DFT results

DFT-PBE predicts that ScAlN2 [P3m1] (-3% biaxial strain in the (0001) plane) has a total energy per atom referenced to zero strain of 18.28 meV/atom and a mean in-plane stress σ_∥ (positive = tensile) of -8.115 GPa.
DFT-PBEsol predicts that FePt2Mn [P4/mmm] (remark: not the ground state) has a D(E) averaged from about 0.2 eV below to about 0.2 eV above E_F of 1.185 states/eV per atom, an average band velocity magnitude at E_F of 3.201 10⁵ m/s, an electron spin polarization in an energy window around E_F of -14.41 % and a maximum local spin moment of 3.168 Bohr magnetons.
DFT-PBE predicts that WNbO4 [Cmmm] (+1.6% [010] uniaxial strain, lateral dimensions fixed) has a D(E) averaged from about 0.2 eV below to about 0.2 eV above E_F of 0.481 states/eV per atom.
DFT-PBEsol predicts that Sb2GaAs3 [Imm2] (on the lattice of In2GaAs3) has a calculated energy band gap of 0.0 eV.
r²SCAN+D3(BJ)-ATM predicts that tetragonal perovskite potassium niobium oxide (-1.5% [110] uniaxial strain) (remark: doubtful) has a CBM effective mass of 0.43 m0.
HSE06@PBE predicts that CdZnHf4O10 [Amm2] has a calculated energy band gap of 5.3 eV.
PBE+U gives Mn3SO6 [R3] a formation enthalpy of -1.7 eV per atom.
PET-MAD-S 1.6 (machine-learned potential) gives diamond-cubic Ge [Fd-3m] (at 2.5 GPa) an enthalpy relative to the R-3 phase of -156.2 meV/atom.
DFT-PBEsol gives AuCuO2 [R-3m] (P = 4 GPa) (remark: doubtful) an average volume per atom of 11 Å³ per atom.
DFT-PBE predicts that TbMn9In2 [P63/mmc] has a lattice constant a of 5.139 Å and a lattice constant c of 15.61 Å.
DFT-PBEsol gives AuMn2Si [P4/mmm] (remark: doubtful) a mass density of 10.66 g cm⁻³.
DFT-PBE predicts that Mn2NiPd [P4/mmm] has a mass density of 8.570 g cm⁻³, an average nearest-neighbour interatomic distance of 2.592 Å, a lattice constant a of 2.728 Å, a lattice constant c of 7.157 Å and a mean bond length between the Ni site and its 12 nearest neighbours of 2.610 Å.
DFT-PBEsol predicts that VTaS5 [Pm] (P = 3 GPa) has an average volume per atom of 19 Å³ per atom.
PET-OMat-S (machine-learned potential) predicts that PdPtCoMn [Pmm2] has an average volume per atom of 14 Å³ per atom.
r²SCAN+rVV10 predicts that La2RuAlO6 [P4/mmm] (at 4.5 GPa) has a D(E) averaged from about 0.2 eV below to about 0.2 eV above E_F of 0.164 states/eV per atom, an electron spin polarization in an energy window around E_F of -83.06 % and a maximum local spin moment of 0.749 Bohr magnetons.
DFT-PBEsol predicts that AlFeLa2O6 [P4/mmm] (P = 20 GPa) has a volume change of -8.387 %.